PBE0-D3(BJ) gives the gas-phase reaction ZrF4(PMe3) → ZrF4 + PMe3 a R(Zr-P_LG) in the reactant, LG = leaving group of 2.873 Å, a total bond order to the leaving ligand (Wiberg-Mayer analysis) of 0.35, a k_rel (relaxed force constant) of the bond undergoing dissociation of 61 N/m, a Bader charge of the leaving ligand in the reactant of 0.14 e and an electronic bond dissociation energy without fragment relaxation of 117 kJ/mol.